Simulation summary

tetragonal TiRhCo2 (P4/mmm); WC; mean density of states in a window of roughly ±0.2 eV centred on EF: 1.261 states/eV per atom; mean magnitude of the group velocity on the Fermi surface: 2.691 10⁵ m/s
rhombohedral LaNiO3 (R-3c), +2.4% uniaxial strain along [1-100]; DFT-PBEsol (remark: doubtful: the average over energy may be far from the value at the Fermi level itself, and can even change the other way); mean density of states in a window of roughly ±0.2 eV centred on EF: 0.353 states/eV per atom
monoclinic Ni3Cu7 (C2/m), +3% biaxial strain in the (010) plane, other dimensions held; BEEF-vdW; mean density of states in a window of roughly ±0.2 eV centred on EF: 0.614 states/eV per atom
monoclinic Pd3Mn7 (C2/m), on the lattice of Pd3Ni7; DFT-PBEsol (remark: doubtful); mean density of states in a window of roughly ±0.2 eV centred on EF: 0.901 states/eV per atom; degree of spin polarisation around EF: 8.44 %; maximum spin magnetic moment on a single atom: 2.308 Bohr magnetons